Task: estimate the r2SCAN meta-GGA result for delafossite PdCoO2 (uniaxially strained by -2% along [0001]).
Answer: density of states within about 0.2 eV of the Fermi level 0.114 states/eV per atom, energy relative to the unstrained cell 6.826 meV/atom and uniaxial stress, positive in tension -10.72 GPa

Q: What does optB88-vdW give for orthorhombic ScPtCoCu intermetallic [Pmmm]?
A: The density of states within about 0.2 eV of the Fermi level is 0.921 states/eV per atom, the mean Fermi velocity is 2.229 10⁵ m/s, the spin polarisation near the Fermi level is -71.38 % and the largest spin moment on one atom is 0.651 μB.

Task: estimate the rev-vdW-DF2 result for trigonal In2B2Sb3As [P3m1].
Answer: density of states within about 0.2 eV of the Fermi level 0.202 states/eV per atom

Task: estimate the GGA-PBEsol result for tetragonal CaTiIrAl intermetallic [P4/nmm] (-1.5% biaxial strain parallel to (110), zero out-of-plane strain) (remark: doubtful: the average over energy may be far from the value at the Fermi level itself, and can even change the other way).
Answer: density of states within about 0.2 eV of the Fermi level 0.355 states/eV per atom

Q: What does DFT-LDA give for Mo3C2 [P4/mbm] (on the lattice of Mo3B2)?
A: The density of states within about 0.2 eV of the Fermi level is 0.785 states/eV per atom.

Q: What does DFT-LDA give for hexagonal SnSe (tin selenide) [P6_3/mmc] (in the unit cell of SnS)?
A: The density of states within about 0.2 eV of the Fermi level is 0.268 states/eV per atom and the mean Fermi velocity is 7.843 10⁵ m/s.

Task: estimate the r²SCAN+SOC result for tetragonal Ti3Mo4 intermetallic [I4/mmm] (at a pressure of 2.5 GPa).
Answer: density of states within about 0.2 eV of the Fermi level 0.993 states/eV per atom

Task: estimate the GGA-PBEsol result for a nanosheet of NbS2 (niobium sulfide) (uniaxial strain εyy = +1%, y in-plane and ⊥ shortest lattice vector).
Answer: density of states within about 0.2 eV of the Fermi level 0.611 states/eV per atom, energy relative to the unstrained cell 0.623 meV/atom and uniaxial stress, positive in tension 0.829 N/m

Task: estimate the GGA-PBEsol result for rhombohedral SrAuO2 (strontium gold oxide) [R-3m].
Answer: density of states within about 0.2 eV of the Fermi level 1.466 states/eV per atom, mean Fermi velocity 1.416 10⁵ m/s, shear modulus (Hill average) 14.40 GPa, Young's modulus (Hill average) 40.08 GPa, elastic constant C11 77.92 GPa and elastic constant C12 36.21 GPa

Q: What does MS0 give for Ba2IrPtSe6 [Fm-3m] (remark: doubtful)?
A: The density of states within about 0.2 eV of the Fermi level is 1.120 states/eV per atom.

Q: What does TM give for tetragonal Nb2Rh3 intermetallic [I4/mmm]?
A: The density of states within about 0.2 eV of the Fermi level is 0.805 states/eV per atom.

Q: What does GGA-PBEsol give for rhombohedral HfPd4Al3 intermetallic [R-3m] (-1% biaxial strain parallel to (0001))?
A: The density of states within about 0.2 eV of the Fermi level is 0.493 states/eV per atom, the energy relative to the unstrained cell is 2.073 meV/atom and the mean in-plane stress, positive in tension is -2.072 GPa.

Task: estimate the SCAN+rVV10 result for InNbPt2 [P4/mmm].
Answer: density of states within about 0.2 eV of the Fermi level 0.588 states/eV per atom

Task: estimate the GGA-PBEsol result for rhombohedral Mg4CoPd2Ag intermetallic [R-3m] (remark: not the ground state).
Answer: density of states within about 0.2 eV of the Fermi level 0.496 states/eV per atom, spin polarisation near the Fermi level -12.85 % and largest spin moment on one atom 0.757 μB

Task: estimate the r²SCAN-L result for tetragonal La2Rh4PdAs3 (lanthanum rhodium palladium arsenide) [P-4m2].
Answer: density of states within about 0.2 eV of the Fermi level 0.551 states/eV per atom

Q: What does r2SCAN meta-GGA give for tetragonal MoCo3 intermetallic [I4/mmm]?
A: The density of states within about 0.2 eV of the Fermi level is 0.713 states/eV per atom, the mean Fermi velocity is 3.229 10⁵ m/s, the spin polarisation near the Fermi level is -29.63 % and the largest spin moment on one atom is 1.490 μB.

Task: estimate the r2SCAN meta-GGA result for orthorhombic MnFe2Ga3 intermetallic [Cmmm].
Answer: density of states within about 0.2 eV of the Fermi level 0.603 states/eV per atom, spin polarisation near the Fermi level -36.81 % and largest spin moment on one atom 3.147 μB

Q: What does AM05 give for MnP-type MoAs?
A: The density of states within about 0.2 eV of the Fermi level is 0.600 states/eV per atom.

Task: estimate the GGA-PBEsol result for PtCu [C2] (remark: doubtful: the k-mesh, or the interpolation on it, may be too coarse).
Answer: density of states within about 0.2 eV of the Fermi level 0.683 states/eV per atom

Q: What does r2SCAN meta-GGA give for trigonal LaGa2Si2 (lanthanum gallium silicide) [P-3m1]?
A: The density of states within about 0.2 eV of the Fermi level is 0.367 states/eV per atom.

Q: What does WC give for tetragonal Pb2SnZnTe4 (lead tin zinc telluride) [P4/mmm]?
A: The density of states within about 0.2 eV of the Fermi level is 0.242 states/eV per atom.

Task: estimate the HISS result for orthorhombic TaWC2 (tantalum tungsten carbide) [Imm2].
Answer: density of states within about 0.2 eV of the Fermi level 0.514 states/eV per atom

Q: What does MGGAC give for Sc3S2 [R-3m] (-4.5% biaxial strain in the (10-10) plane) (remark: doubtful: the average over energy may be far from the value at the Fermi level itself, and can even change the other way)?
A: The density of states within about 0.2 eV of the Fermi level is 0.779 states/eV per atom.

Q: What does HSE06 hybrid DFT give for NiAs-type IrSn (+1.5% biaxial strain parallel to (11-20), zero out-of-plane strain)?
A: The density of states within about 0.2 eV of the Fermi level is 0.293 states/eV per atom, the mean Fermi velocity is 10.09 10⁵ m/s, the energy relative to the unstrained cell is 10.20 meV/atom and the mean in-plane stress, positive in tension is 5.602 GPa.